Ga4 In2 S1 Se2 Te3 (Cm, no. 8) by r2SCAN-L (remark: doubtful: it includes the strain energy of another functional's geometry) => formation energy -0.5 eV per atom
Al1 Mn2 Si1 (I4/mmm, no. 139) by GGA-PBEsol => formation energy -0.3 eV per atom
Al1 Ga2 La1 Pt1 (Imm2, no. 44) by BEEF-vdW (remark: doubtful: it includes the strain energy of another functional's geometry) => formation energy -0.8 eV per atom
Ge2 Nb2 Si1 Ti3 Zr1 (Amm2, no. 38) by PET-MAD-S 1.6 (machine-learned potential) => formation energy -0.7 eV per atom
Al2 Ba1 Se2 Te2 (Cccm, no. 66) by mBEEF => formation energy -1.3 eV per atom
Ga4 In2 S5 Se1 (Cm, no. 8) by LDA (remark: doubtful: it includes the strain energy of another functional's geometry) => formation energy -0.7 eV per atom
Cl2 I1 K3 (P3̄m1, no. 164) by LDA (remark: doubtful: it includes the strain energy of another functional's geometry) => formation energy -2.0 eV per atom
NbFeP (Pnma) by r²SCAN => formation energy -0.8 eV per atom